First-principles data

compound & case & theory & remark & result \\
\hline
N_O in amorphous In-Ga-Zn-O (In:Ga:Zn = 2:2:1) & on a host O site, original nearest neighbours Ga (1.85 Å), Ga (1.86 Å) and In (2.25 Å) & r²SCAN & a learned potential made the glass; not checked against measurements, and a related check on crystals missed; a single hole may be bound too weakly; one site in one model; includes a lasting rearrangement of the glass & transition level below conduction band (0/-1) 0.27 eV \\
diamond (C) & arsenic on a lattice site next to the hydrogen interstitial, spin magnetic moments of 1 and 0 μB in charge states +1 and 0, respectively, metastable in charge state +1 & HISS & the pair isn't bound at some charges; such values missed their lab check & emission width at 0 K (electron capture at charge +1) 0.45 eV; emission width at 0 K (hole capture at charge 0) 0.39 eV \\
clean Al(111) & surface Al atom (bonded to 7 Al, and to O and C of the adsorbate; 0.3 Å above the adsorbate-free surface's top heavy atom) beside reacted CO2 (split into O (on Al) and CO (on Al)), θ = 0.91 nm⁻² & r²SCAN on r²SCAN+rVV10 geometries & other products may be lower & Bader charge of Al (ground state) 1.21 e; Bader charge of Al (with the core hole, counting its charge) 0.24 e \\
amorphous ternary oxide containing indium and zinc in a mole ratio of 1 to 5 & O atom (bonded to 1 In and 3 Zn; 3.28 Å from the defect) at interstitial H (charge +1; as a hydroxyl; nearest metals Zn at 2.3 Å, Zn at 2.3 Å, Zn at 2.6 Å, Zn at 2.6 Å and Zn at 2.7 Å) & LAK on r²SCAN geometries & such values missed their lab check; a learned potential made the glass & quadrupole coupling C_Q of ¹⁷O -2.81 MHz \\